Calculated properties

Crystal  Symmetry  Method  Width of the hyperbolic frequency range [eV]  ⟨ε_2^inter⟩ (800–2500 nm)
tetragonal Zr3NbPd2  P4/mmm  r²SCAN  0.00  60
orthorhombic Mg2Au4Al3  Cmce  r²SCAN  0.00  52
orthorhombic CaZn  Cmcm  r²SCAN  0.00  29
tetragonal Ca3YGa4  P4/mmm  r²SCAN  0.00  23